Calculated properties

* Ge2BiSbSe6 (R3): r2SCAN+rVV10 E_f -0.33 eV/atom
* AlTaO4 (C2/m): rVV10 (remark: doubtful: it includes the strain energy of another functional's geometry) E_f -3.12 eV/atom
* Sc4Cu3 (R-3m): LDA (remark: doubtful: it includes the strain energy of another functional's geometry) E_f -0.11 eV/atom
* MgZn2Sb2 (P-3m1): TM E_f -0.08 eV/atom